Simulation summary

Calculations on a Ga atom (bonded to 4 O; to 5 O without the defect; 2.31 Å from the defect) at interstitial H (charge -1; as a hydroxyl; nearest metals Ga at 2.3 Å, Ga at 2.5 Å, Zn at 2.8 Å, In at 2.9 Å and In at 3.0 Å) in amorphous InGaZnO4 with LAK on r2SCAN geometries (remark: such values missed their lab check; a learned potential made the glass; it may ionize in a larger cell; metals trap two of the electrons, and in HSE06 such forms are almost never as stable as charge +1; includes a lasting rearrangement of the glass) yield a C_Q(⁷¹Ga) of 19.0 MHz. With LAK on r2SCAN geometries, we obtain for a Ga atom (neighbours O at 1.83, 1.84 and 1.84 Å; H at 1.65 Å; nearest metal Zn at 2.88 Å; 1.65 Å from the defect) at an O vacancy holding one H (charge -1; as H on metal; the missing O was bonded to 1 Ga and 2 Zn; nearest metals Ga at 1.9 Å, Zn at 2.0 Å, Zn at 2.5 Å, Zn at 3.5 Å and Zn at 3.6 Å) in In-Ga-Zn oxide (amorphous, 1:1:4 metal atomic ratio) (remark: such values missed their lab check; a learned potential made the glass; metals trap two of the electrons, and in HSE06 such forms are almost never as stable as charge +1; includes a lasting rearrangement of the glass) a C_Q(⁷¹Ga) of 12.7 MHz and an EFG tensor asymmetry of 0.81. Calculations on a Ga atom (bonded to 4 O; 3.67 Å from the defect) at an O vacancy holding one H (charge -1; as H on metal; the missing O was bonded to 1 In, 1 Ga and 1 Zn; nearest metals In at 2.2 Å, In at 2.6 Å, Ga at 3.3 Å, Zn at 3.6 Å and Ga at 3.8 Å) in amorphous In-Ga-Zn oxide (In:Ga:Zn = 2:1:1) with LAK on r2SCAN geometries (remark: such values missed their lab check; a learned potential made the glass; it may ionize in a larger cell; metals trap two of the electrons, and in HSE06 such forms are almost never as stable as charge +1; includes a lasting rearrangement of the glass) yield a C_Q(⁷¹Ga) of 18.9 MHz. Calculations on a Ga atom (bonded to 4 O; 3.33 Å from the defect) at an O vacancy holding one H (charge -1; as H on metal; the missing O was bonded to 2 In and 2 Zn; nearest metals Zn at 2.0 Å, In at 2.3 Å, In at 2.4 Å, Ga at 2.5 Å and Zn at 2.6 Å) in In-Ga-Zn oxide (amorphous, 3:1:1 metal atomic ratio) with HSE06 on r2SCAN geometries (remark: such values missed their lab check; a learned potential made the glass; it may ionize in a larger cell; metals trap two of the electrons, and in HSE06 such forms are almost never as stable as charge +1) yield a C_Q(⁷¹Ga) of -17.0 MHz. Calculations on a Ga atom (bonded to 4 O; 3.76 Å from the defect) at an O vacancy (charge 0; the missing O was bonded to 3 Ga; nearest metals Ga at 1.6 Å, Ga at 1.6 Å, Ga at 1.9 Å, Ga at 3.4 Å and Ga at 3.5 Å) in amorphous Ga<sub>2</sub>O<sub>3</sub> with LAK on r2SCAN geometries (remark: such values missed their lab check; a learned potential made the glass) yield a C_Q(⁷¹Ga) of 9.4 MHz. Calculations on a Ga atom (bonded to 4 O at 1.81 to 1.88 Å) (the lower in coupling of 2 such) in amorphous indium gallium oxide with an atomic In:Ga ratio of 2:1 (quenched sample no. 1, free of defects) with r2SCAN (remark: such values missed their lab check; a learned potential made the glass) yield a C_Q(⁷¹Ga) of 16.9 MHz and an EFG tensor asymmetry of 0.70. With r2SCAN, we obtain for a Ga atom (bonded to 5 O; 3.74 Å from the defect) at an O vacancy (charge 0; the missing O was bonded to 1 In and 2 Ga; nearest metals Ga at 1.3 Å, Ga at 1.6 Å, In at 2.2 Å, In at 3.4 Å and Ga at 3.4 Å) in In-Ga-Zn oxide (amorphous, 1:4:1 metal atomic ratio) (remark: such values missed their lab check; a learned potential made the glass) a C_Q(⁷¹Ga) of -9.9 MHz and an EFG tensor asymmetry of 0.63. With r2SCAN, we obtain for a Ga atom (bonded to 4 O at 1.83 to 1.87 Å) (the higher in coupling of 2 such) in amorphous gallium zinc oxide with an atomic Ga:Zn ratio of 1:1 (quenched sample no. 2, free of defects) (remark: such values missed their lab check; a learned potential made the glass; the sign means little, as η is near 1) a C_Q(⁷¹Ga) of -6.6 MHz and an EFG tensor asymmetry of 0.92. With HSE06 on r2SCAN geometries, we obtain for a Ga atom (bonded to 5 O; to 4 O without the defect; 3.52 Å from the defect) at an O vacancy holding two H (charge +2; as one H on metal and a hydroxyl; the missing O was bonded to 4 In; nearest metals In at 2.1 Å, In at 2.3 Å, In at 2.6 Å, In at 2.6 Å and In at 3.3 Å) in amorphous In-Ga-Zn oxide (In:Ga:Zn = 4:2:3) (remark: such values missed their lab check; a learned potential made the glass) a C_Q(⁷¹Ga) of -23.3 MHz. Calculations on a Ga atom (bonded to 4 O at 1.81 to 1.87 Å) in amorphous indium gallium oxide with an atomic In:Ga ratio of 1:1 (quenched sample no. 4, free of defects) with HSE06 on r2SCAN geometries (remark: such values missed their lab check; a learned potential made the glass) yield a C_Q(⁷¹Ga) of -12.6 MHz. Calculations on a Ga atom (bonded to 4 O at 1.80 to 1.89 Å) (the lower in coupling of 2 such) in amorphous gallium zinc oxide with an atomic Ga:Zn ratio of 5:1 (quenched sample no. 2, free of defects) with HSE06 on r2SCAN geometries (remark: such values missed their lab check; a learned potential made the glass) yield a C_Q(⁷¹Ga) of -17.6 MHz. Calculations on a Ga atom (bonded to 4 O; 3.45 Å from the defect) at an O vacancy holding one H (charge +1; as H on metal; the missing O was bonded to 3 Ga; nearest metals Ga at 1.7 Å, Ga at 2.0 Å, Ga at 2.2 Å, Ga at 3.5 Å and Ga at 3.5 Å) in amorphous In-Ga-Zn oxide (In:Ga:Zn = 1:3:2) with r2SCAN (remark: such values missed their lab check; a learned potential made the glass) yield a C_Q(⁷¹Ga) of -7.7 MHz and an EFG tensor asymmetry of 0.69. With r2SCAN, we obtain for a Ga atom (bonded to 4 O; to 5 O without the defect; 3.85 Å from the defect) at interstitial H (charge +1; as a hydroxyl; nearest metals Ga at 2.3 Å, Ga at 2.4 Å, Ga at 2.6 Å, Zn at 2.7 Å and In at 2.7 Å) in In-Ga-Zn oxide (amorphous, 2:2:1 metal atomic ratio) (remark: such values missed their lab check; a learned potential made the glass; the sign means little, as η is near 1) a C_Q(⁷¹Ga) of 14.5 MHz and an EFG tensor asymmetry of 0.93. Calculations on a Ga atom (with a share of the trapped electrons; neighbours O at 1.88, 1.88 and 1.94 Å; nearest metal In at 2.84 Å; 1.5 Å from the defect) at an O vacancy (charge 0; the missing O was bonded to 2 In and 1 Ga; nearest metals Ga at 1.5 Å, In at 1.8 Å, In at 2.5 Å, Ga at 3.4 Å and Zn at 3.5 Å) in In-Ga-Zn oxide (amorphous, 3:1:2 metal atomic ratio) with r2SCAN (remark: such values missed their lab check; a learned potential made the glass) yield a C_Q(⁷¹Ga) of -9.8 MHz and an EFG tensor asymmetry of 0.35. Calculations on a Ga atom (bonded to 4 O; 3.18 Å from the defect) at interstitial H (charge -1; as H on metal; nearest metals Ga at 1.6 Å, Ga at 2.0 Å, Ga at 2.4 Å, In at 3.1 Å and Ga at 3.2 Å) in amorphous indium gallium oxide with an atomic In:Ga ratio of 1:5 with LAK on r2SCAN geometries (remark: such values missed their lab check; a learned potential made the glass; usually not the lowest form at this charge) yield a C_Q(⁷¹Ga) of 9.8 MHz. With LAK on r2SCAN geometries, we obtain for a Ga atom (bonded to 4 O; 2.41 Å from the defect) at interstitial H (charge -1; as H on metal; nearest metals Ga at 1.6 Å, Ga at 2.4 Å, Zn at 2.4 Å, Zn at 2.9 Å and In at 3.2 Å) in amorphous In-Ga-Zn oxide (In:Ga:Zn = 5:1:6) (remark: such values missed their lab check; a learned potential made the glass; usually not the lowest form at this charge) a C_Q(⁷¹Ga) of -18.0 MHz. With r2SCAN, we obtain for a Ga atom (bonded to 4 O; 3.39 Å from the defect) at an O vacancy holding one H (charge -1; as H on metal; the missing O was bonded to 3 Ga; nearest metals Ga at 1.4 Å, Ga at 1.6 Å, Ga at 2.2 Å, Ga at 3.4 Å and Zn at 3.4 Å) in amorphous gallium zinc oxide with an atomic Ga:Zn ratio of 2:1 (remark: such values missed their lab check; a learned potential made the glass; metals trap two of the electrons, and in HSE06 such forms are almost never as stable as charge +1) a C_Q(⁷¹Ga) of 19.2 MHz and an EFG tensor asymmetry of 0.62. With LAK on r2SCAN geometries, we obtain for a Ga atom (bonded to 4 O; 3.74 Å from the defect) at interstitial H (charge -1; as a hydroxyl; nearest metals Zn at 2.3 Å, Ga at 2.5 Å, Ga at 2.5 Å, Zn at 2.6 Å and Zn at 2.8 Å) in In-Ga-Zn oxide (amorphous, 2:1:2 metal atomic ratio) (remark: such values missed their lab check; a learned potential made the glass; metals trap two of the electrons, and in HSE06 such forms are almost never as stable as charge +1) a C_Q(⁷¹Ga) of 19.3 MHz. Calculations on a Ga atom (bonded to 5 O at 1.85 to 2.09 Å) (the higher in coupling of 2 such) in In-Ga-Zn oxide (amorphous, 1:2:1 metal atomic ratio) (quenched sample no. 2, free of defects) with HSE06 on r2SCAN geometries (remark: such values missed their lab check; a learned potential made the glass) yield a C_Q(⁷¹Ga) of 13.1 MHz.